Calculated properties

compound  space group  case  method  result
orthorhombic InB4Ge  #47  -  rSCAN  density of states within about 0.2 eV of the Fermi energy 0.275 states/eV per atom
cubic Ba2YNbO6  #225  -1% (111) biaxial strain  LAK  strain energy 2.710 meV per atom; ⟨σ_∥⟩ (tension positive) -2.647 GPa
tetragonal NbZrO4  #115  -  LAK  density of states within about 0.2 eV of the Fermi energy 0.657 states/eV per atom
hexagonal TaWMoP3  #174  -  r2SCAN  density of states within about 0.2 eV of the Fermi energy 0.301 states/eV per atom